When Pd3V4Ti2 in Fmm2 is calculated with hybrid DFT (HSE06) (remark: doubtful: it includes the strain energy of another functional's geometry), the E_mix (ref. Ti2Pd and V2Pd, both I4/mmm) is 33.53 meV/atom.